According to r²SCAN+rVV10, ScAl$_{3}$N$_{4}$(010) [wurtzite (11-20)] covered by TiSi$_{2}$(010) [Cmcm] has a shortest interfacial contact distance of 1.81 Å. According to HSE06 with spin–orbit coupling, the Ga$_{0.875}$Al$_{0.125}$Sb/In$_{0.0625}$Al$_{0.25}$Ga$_{0.6875}$Sb heterojunction, coherently strained to (001)-oriented GaSb has a conduction band offset of In0.0625Al0.25Ga0.6875Sb with respect to Ga0.875Al0.125Sb of 0.101 eV, a valence band offset of Ga0.875Al0.125Sb with respect to In0.0625Al0.25Ga0.6875Sb of 0.027 eV, a calculated band gap of Ga0.875Al0.125Sb of 0.716 eV and a calculated band gap of In$_{0.0625}$Al$_{0.25}$Ga$_{0.6875}$Sb of 0.844 eV. According to r²SCAN+rVV10 with HSE06 band edges, SnSe$_{2}$(0001)/RbYS$_{2}$(11$\bar{2}$0) has a valence band offset of SnSe$_{2}$ with respect to RbYS$_{2}$ of -0.36 eV and a conduction band offset of SnSe$_{2}$ with respect to RbYS$_{2}$ of -2.31 eV. According to r²SCAN+rVV10, ML MoS$_{2}$ covered by Ca(OH)$_{2}$(0001) (remark: this method missed its lab check) has a static ε$_{zz}$ of the film (z along the normal) of 4.29. At the r²SCAN+rVV10 with HSE06 band edges level, a Bi(0001) coating on La$_{2}$SiO$_{5}$(100) shows an n-type barrier height of 3.20 eV. According to HSE06 with spin–orbit coupling, the Ga$_{0.6875}$Al$_{0.3125}$N/Ga$_{0.5625}$Al$_{0.4375}$N heterojunction, coherently strained to (0001)-oriented GaN (remark: this method failed a lab check: barrier for holes) has a valence band offset of Ga0.6875Al0.3125N with respect to Ga0.5625Al0.4375N of 0.041 eV. At the DFT (r2SCAN) level, Er on CdZnTe2(110) shows an interfacial energy per unit area (γ$_{int}$) of -2.10 J/m2. According to r²SCAN with HSE06 band edges, VPd$_{3}$ in contact with ZnO(0001) (remark: this method failed its lab check) has an n-type barrier height of -0.79 eV and a p-type barrier height of 3.29 eV. At the r²SCAN+rVV10 with HSE06 band edges level, orthorhombic BaTiO$_{3}$(100)/HgCdTe$_{2}$(001) [zincblende (100)] shows a valence band offset of BaTiO$_{3}$ with respect to HgCdTe$_{2}$ of -2.18 eV and a conduction band offset of BaTiO$_{3}$ with respect to HgCdTe$_{2}$ of 0.90 eV. According to r²SCAN+rVV10, BaSrTi$_{2}$O$_{6}$(100) [perovskite (110)] covered by LaH$_{2}$(110) has a shortest interfacial contact distance of 2.38 Å and an interface dipole barrier of -2.06 eV. At the r²SCAN+rVV10 with HSE06 band edges level, SrZn$_{2}$P$_{2}$(0001)/K$_{2}$Pt(111) shows a valence band offset of SrZn$_{2}$P$_{2}$ with respect to K$_{2}$Pt of 0.61 eV and a conduction band offset of SrZn$_{2}$P$_{2}$ with respect to K$_{2}$Pt of 0.23 eV. According to r²SCAN+rVV10, AlGa$_{3}$N$_{4}$(010) [wurtzite (11-20)] covered by GeS(001) has a W$_{sep}$ of 0.64 J/m2, a shortest interfacial contact distance of 1.92 Å and an interface dipole barrier of -0.40 eV. At the r²SCAN+rVV10 with HSE06 band edges level, Nb$_{3}$B$_{2}$(100)/trigonal SiO$_{2}$(10$\bar{1}$0) (remark: this method failed a lab check: a barrier's change between two metals on one substrate) shows an n-type barrier height of 3.25 eV and a p-type barrier height of 4.62 eV. According to DFT (r2SCAN), RhSb on ZnO(000-1) has an interfacial energy per unit area (γ$_{int}$) of 1.37 J/m2. At the r²SCAN+rVV10 level, a HfSe$_{3}$/phosphorene van der Waals heterostructure shows an interlayer binding energy per unit area of 17.51 meV/Å², an interface spacing of 3.53 Å and an interfacial dipole step ΔV of -0.098 eV. According to r²SCAN+rVV10, TiB$_{2}$(0001) covered by NiSi$_{2}$(110) has a W$_{sep}$ of 4.60 J/m2, a shortest interfacial contact distance of 2.42 Å and a contact potential across the interface of -0.22 eV. At the r²SCAN+rVV10 with HSE06 band edges level, AlP(110)/AlGaAs$_{2}$(112) [zincblende (110)], fit 2 (remark: not checked against measurements) shows a valence band offset of AlP with respect to AlGaAs$_{2}$ of -1.01 eV and a conduction band offset of AlP with respect to AlGaAs$_{2}$ of -0.50 eV. At the r²SCAN+rVV10 level, LiI(100) covered by HoS(100) (remark: this method failed a lab check: work of separation) shows a W$_{sep}$ of 0.34 J/m2. According to DFT (r2SCAN), tellurium replacing germanium or silicon at the interface of PtSi(110) on Si$_{0.5}$Ge$_{0.5}$(111) (1.25×10¹⁴ cm⁻²) (remark: a nearly equal site gives another shift; the Fermi level reaches a band edge; a lone dopant may differ; an idealized interface; this method failed its lab check) has a Schottky barrier height for electrons, φ$_{Bn}$ of 0.20 eV and a p-type Schottky barrier height of 0.39 eV. According to dielectric-dependent PBE0, a SiN$_{0.36}$O$_{1.45}$/Si gate stack (remark: a learned potential made the glass; this method failed its lab check) has a calculated insulator band gap of 7.399 eV. At the r²SCAN+rVV10 with HSE06 band edges level, orthorhombic SrZrO$_{3}$(010)/monoclinic Al$_{2}$O$_{3}$(100) shows a valence band offset of SrZrO$_{3}$ with respect to Al$_{2}$O$_{3}$ of -0.13 eV and a conduction band offset of SrZrO$_{3}$ with respect to Al$_{2}$O$_{3}$ of -1.47 eV. At the r²SCAN+rVV10 level, InP(110) covered by ferroelectric orthorhombic ZrO$_{2}$(110) shows a W$_{sep}$ of 0.79 J/m2, a shortest interfacial contact distance of 2.10 Å and an interface dipole barrier of -1.50 eV. At the r²SCAN+rVV10 with HSE06 band edges level, P63/mmc Zr2InN(0001) on P-3m1 Ho2O2Se(0001) (remark: this method failed a lab check: a barrier's change between two metals on one substrate; 4f levels left out) shows an n-type barrier height of 0.31 eV and a p-type barrier height of 2.66 eV. According to DFT (r2SCAN), HfOs in contact with GaP(110) has an interfacial energy per unit area (γ$_{int}$) of 0.83 J/m2. At the r²SCAN+rVV10 level, MgBr$_{2}$(0001) covered by Ga(001) shows a shortest interfacial contact distance of 3.49 Å and an interface dipole barrier of 0.29 eV. At the DFT (r2SCAN) level, Te in Au shows a slope of SFE versus solute concentration of -7.554 mJ/m² per at.%, a pure-metal stacking-fault energy of 32.428 mJ/m² and a solute misfit volume of 9.520 Å3. At the HSE06 with spin–orbit coupling level, the Sn$_{0.09375}$Ge$_{0.90625}$/Zn$_{0.5}$Cd$_{0.5}$S$_{0.25}$Se$_{0.75}$ heterojunction, coherently strained to (110)-oriented In$_{0.6875}$Al$_{0.3125}$P (remark: this method failed a lab check: barrier for electrons) shows a conduction band offset of Zn0.5Cd0.5S0.25Se0.75 with respect to Sn0.09375Ge0.90625 of -0.012 eV. According to r²SCAN+rVV10, KNdTe$_{2}$(10$\bar{1}$4) covered by CaTi$_{2}$O$_{4}$(001) (remark: this method failed a lab check: work of separation) has a W$_{sep}$ of 1.22 J/m2. At the r²SCAN+rVV10 with HSE06 band edges level, RbLaSe$_{2}$(10$\bar{1}$1)/BaMg$_{2}$Sb$_{2}$(0001) shows a valence band offset of RbLaSe$_{2}$ with respect to BaMg$_{2}$Sb$_{2}$ of -1.48 eV and a conduction band offset of RbLaSe$_{2}$ with respect to BaMg$_{2}$Sb$_{2}$ of 0.23 eV. According to r²SCAN with HSE06 band edges, Ni2B on ZnSe(001) (remark: this method failed its lab check) has an n-type barrier height of 1.38 eV and a p-type barrier height of 0.91 eV. At the r²SCAN+rVV10 with HSE06 band edges level, Fm-3m GeTe(111) on P63mc CdSe(10-10) shows a valence band offset of GeTe with respect to CdSe of 1.60 eV and a conduction band offset of GeTe with respect to CdSe of 0.43 eV. According to r²SCAN with HSE06 band edges, largely disordered HfNi on amorphous HfO2 with 2 O/nm² between them (remark: a learned potential made the glass; doubtful) has a p-type barrier height of 4.323 eV.